Calculated properties

When an inhibitor layer of hexanethiol (bound by HexSH → C6H13S* + ½ H2) on pristine Cu(111) (cell footprint 1.48 nm²) is calculated with optB88-vdW//r2SCAN+rVV10 (remark: r2SCAN+rVV10 missed its lab check on layers' densities and losses), the reaction energy per added molecule (from 0 to 0.7 per nm²) is -1.51 eV, the reaction energy per added molecule (from 0.7 to 1.3 per nm²) is -1.63 eV, the reaction energy per added molecule (from 1.3 to 2 per nm²) is -1.85 eV, the reaction energy per added molecule (from 2 to 2.7 per nm²) is -1.56 eV, the reaction energy per added molecule (from 2.7 to 3.4 per nm²) is -1.71 eV and the reaction energy per added molecule (from 3.4 to 4 per nm²) is -1.79 eV.

We ran BEEF-vdW on rev-vdW-DF2 geometries on an ordered monolayer of the amine C6H7N (R-NH2 → RNH2*, R = phenyl) on bare W(110) (remark: not checked against measurements; a small difference, which magnifies errors) and found that its reaction energy per added molecule (on going from 3.54 to 4.04 per nm², negative if favourable) is 1.0 eV and its reaction energy per added molecule (on going from 4.04 to 4.72 per nm², negative if favourable) is -0.5 eV.

When an inhibitor layer of bis(dimethylamino)dimethylsilane (bound by SiMe2(NMe2)2 + H* → SiC4H12N* + C2H7N) on methylated amorphous SiO2 (a model of SiOCH), with 2.8 Si-CH3 and 1.4 OH per nm² (1.45 nm² cell) is calculated with r2SCAN+rVV10 (remark: this method missed its lab check on layers' densities and losses; another form might fill its gaps; one patch of a glass that a learned potential made; the slab may have a lower form), the reaction energy per added molecule (from 0 to 0.7 per nm²) is -1.12 eV and the reaction energy per added molecule (from 0.7 to 1.4 per nm²) is 0.23 eV.

When an inhibitor layer of HCOOH (bound by HCOOH + OH* → CHO2* + H2O) on amorphous Al2O3 surface bearing 7.2 OH groups per nm² (cell footprint 1.11 nm²) is calculated with optB88-vdW//r2SCAN+rVV10 (remark: r2SCAN+rVV10 missed its lab check on layers' densities and losses; one patch of a glass that a learned potential made; sensitive to the site; the slab has a lower form), the reaction energy per added molecule (from 0 to 0.9 per nm²) is -0.66 eV, the reaction energy per added molecule (from 0.9 to 1.8 per nm²) is -0.73 eV, the reaction energy per added molecule (from 1.8 to 2.7 per nm²) is -0.11 eV, the reaction energy per added molecule (from 2.7 to 3.6 per nm²) is -0.37 eV, the reaction energy per added molecule (from 3.6 to 4.5 per nm²) is -0.02 eV and the reaction energy per added molecule (from 4.5 to 5.4 per nm²) is 0.45 eV.

When an inhibitor layer of HCOOH (bound by HCOOH → CHO2* + ½ H2) on pristine Mo(110) (cell footprint 1.54 nm²) is calculated with optB88-vdW//r2SCAN+rVV10 (remark: r2SCAN+rVV10 missed its lab check on layers' densities and losses; the full layer is bonded otherwise than a lone molecule), the reaction energy per added molecule (from 6.5 to 7.2 per nm²) is -2.08 eV.

When an ordered monolayer of the carboxylic acid C11H5F17O2 (R-COOH → RCOO* + H*, R = 1H,1H,2H,2H-perfluorodecyl, H* on a surface anion) on clean (-111) surface of monoclinic HfO2 is calculated with optB88-vdW on rev-vdW-DF2 geometries (remark: not checked against measurements; a small difference, which magnifies errors), the reaction energy per added molecule (on going from 2.29 to 3.44 per nm², negative if favourable) is -3.2 eV.